DFT results

Within DFT-PBE, LuYO3 [R-3] is found to have an enthalpy of formation of -3.50 eV atom⁻¹.

LiBeAs [P63/mmc] was studied in r²SCAN+rVV10, where its enthalpy of formation equals -0.54 eV atom⁻¹.

SmZrF7 [P21] was studied in PBE0 (remark: 4f levels left out), where its calculated band-gap energy equals 9.23 eV.

CoCrO4 [Cmcm] was studied in r²SCAN+U, where its ρ equals 4.07 g/cm3 and its E_hull (compound itself excluded from the hull) equals -36 meV per atom. As measured, CoCrO4 (phase not stated) has a density of 4 g/cm³ (298 K).